Simulation summary

Formula; System; Method; Remark; ΔE_B(Ga 1s, initial state) with respect to the pristine-film Ga average [eV]; ΔE_B(Ga 1s, initial state) with respect to the same site in the defect-free cell [eV]
amorphous InGaZnO4 (cooled at 270 K/ps); "Ga atom (bonded to 5 O; 3.43 Å from the defect) at interstitial H (charge -1; as a hydroxyl; nearest metals Zn at 2.4 Å, Ga at 2.4 Å, Ga at 2.8 Å, Ga at 3.4 Å and Ga at 3.6 Å)"; r2SCAN meta-GGA; "not checked against measurements; a learned potential made the glass; metals trap two of the electrons, and in HSE06 such forms are almost never as stable as charge +1; includes a lasting rearrangement of the glass; without the cell's charged background, about 0.2 eV higher per unit of positive charge; with the core hole its sign may differ"; -0.32; -0.06